Computed values

Within r2SCAN+rVV10, a C atom (in C2H6N; bonded to 3 H and N; one of 2 alike) of the adsorbed product of the step SiMe3(NMe2) → SiMe3* + NMe2* on clean Au(111) surface (coverage 0.86 per nm²) (remark: the real surface's full reconstruction is left out; the product may have lower forms) is found to have a C–H bond length of 1.10 Å, a C–N bond length of 1.46 Å and a height above the topmost non-hydrogen atom of the adsorbate-free surface of 2.7 Å.

Within r2SCAN+rVV10, a C atom (bonded to 3 H and C; one of 4 alike) of intact adsorbed SiH2(NEt2)2 on adsorbate-free Si(100) with buckled Si-Si dimers in a p(2×2) arrangement (coverage 0.42 per nm²) (remark: partly dissociated, with a bond stretched by over 18%; at best metastable, as a reacted form is lower) is found to have a C–H bond length of 1.09 Å, a length of the C–C bond of 1.52 Å and a height above the topmost non-hydrogen atom of the adsorbate-free surface of 2.5 Å.

Within r2SCAN+rVV10, a C atom (in C2H6Ga; bonded to 3 H and Ga; one of 2 alike) of reacted GaMe3 (split into C2H6Ga (on Ge) and CH3 (on Ge)) on Ge(100)-(2×1), with one H on each dimer atom (coverage 0.78 per nm²) (remark: other products may be lower) is found to have a C–H bond length of 1.09 Å, a C–Ga bond length of 1.96 Å and a height above the topmost non-hydrogen atom of the adsorbate-free surface of 3.5 Å.

A C atom (bonded to H and 2 C; one of 5 alike) of intact adsorbed aniline on clean Cu2O(111) (coverage 0.81 per nm²) was studied in r2SCAN+rVV10 (remark: another termination may be more stable; the surface is metastable, as it has a lower form; includes a rearrangement of the slab), where its C–H bond length equals 1.08 Å, its length of the C–C bond equals 1.39 Å and its height above the topmost non-hydrogen atom of the adsorbate-free surface equals 2.5 Å.